Calculated properties

## MoS in Cm
r²SCAN+rVV10 results
magnetic moment per atom: 0.00 μB/atom